{"formula": "B2 ZrRu", "sg": "Pm-3m", "xc": "LAK", "density of states within about 0.2 eV of the Fermi level [states/eV per atom]": 0.222, "mean Fermi velocity [10⁵ m/s]": 7.762}
{"formula": "Ru4Fe3CaO12", "sg": "Im-3, #204", "xc": "PBE+U", "formation energy [eV per atom]": -1.62}
{"formula": "Hg5S2Se2Te", "sg": "C222, #21", "xc": "Stillinger-Weber (force field)", "volume [Å³ per atom]": 27.9}
{"formula": "AlGaInP3", "sg": "Imm2, #44", "xc": "PBE+D3(BJ)", "bulk modulus [GPa]": 78}
{"formula": "PbHfSrBaO6", "sg": "Pmmm, #47", "case": "on the lattice of BaSrHfTiO6", "xc": "HSE06", "computed smallest direct gap [eV]": 4.386}
{"formula": "TiNbSe3Te", "sg": "P3m1, #156", "case": "+1.5% biaxial strain in the (0001) plane", "xc": "r2SCAN+rVV10", "remark": "doubtful: the average over energy may be far from the value at the Fermi level itself, and can even change the other way", "density of states within about 0.2 eV of the Fermi level [states/eV per atom]": 0.835}
{"formula": "Fe3Ni3O8", "sg": "Imm2", "case": "+1.6% uniaxial strain along [001]", "xc": "PBEsol", "remark": "doubtful", "lattice constant a [Å]": 5.577, "lattice constant b [Å]": 5.703, "lattice constant c [Å]": 8.278, "density [g/cm³]": 5.949, "mean distance to the nearest neighbour [Å]": 1.892, "shortest distance from O to its first shell of neighbours [Å]": 1.862}
{"formula": "Tl3BiCl6", "sg": "Fm-3m", "xc": "MACE-MPA-0+D3(BJ) (machine-learned potential)", "formation energy [eV per atom]": -1.15}
{"formula": "GeSiCSn", "sg": "P3m1, #156", "case": "+2.4% biaxial strain in the (0001) plane, other dimensions held", "xc": "PBE", "mean distance to the nearest neighbour [Å]": 2.221, "shortest distance from C to its first shell of neighbours [Å]": 1.905, "longest distance from C to its first shell of neighbours [Å]": 2.329}
{"formula": "NiCoFe2B4", "sg": "Pm, #6", "case": "+1% biaxial strain in the (010) plane", "xc": "MACE-MPA-0 (machine-learned potential)", "volume [Å³ per atom]": 7.9}
{"formula": "MnCdSe2", "sg": "R3m, #160", "xc": "SCAN", "remark": "doubtful: it includes the strain energy of another functional's geometry", "formation energy [eV per atom]": -0.75}
{"formula": "BiSbS3", "case": "nanosheet", "xc": "RPBE", "remark": "doubtful", "electron affinity [eV]": 5.33}
{"formula": "Co2Ir", "sg": "P-3m1, #164", "case": "+0.8% biaxial strain in the (0001) plane", "xc": "SevenNet-l3i5 (machine-learned potential)", "volume [Å³ per atom]": 12.5}
{"formula": "fluorite-type PtGa2", "sg": "Fm-3m", "xc": "LDA", "remark": "doubtful: it includes the strain energy of another functional's geometry", "formation energy [eV per atom]": -0.55}
{"formula": "Zn2RhLi", "sg": "Fm-3m, #225", "xc": "MS2", "density of states within about 0.2 eV of the Fermi level [states/eV per atom]": 0.313, "mean Fermi velocity [10⁵ m/s]": 8.666}
{"formula": "Al4Cu3Co", "sg": "P3m1, #156", "xc": "PET-OMat-S (machine-learned potential)", "remark": "without LO-TO splitting", "highest zone-center phonon frequency [cm⁻¹]": 323}